Simulation summary

Formula & Space group & System & Method & Result \\
\hline
Cs2TlAs & Amm2 & - & GGA-PBEsol & enthalpy of formation -0.30 eV atom⁻¹ \\
orthorhombic CSe$_{2}$ & #33 & - & DFT-LDA & average volume per atom 25.6 A^3/atom \\
hexagonal Hg$_{3}$S$_{2}$Te & #186 & lattice fixed to that of Cd$_{3}$S$_{2}$Te & DFT-LDA & calculated E$_{gap}$ 0.00 eV \\
tetragonal SrPbBi$_{2}$ & #123 & - & HSE & lowest q = 0 optical phonon frequency ν$_{opt}$ (minus sign if imaginary) 26.12 1/cm \\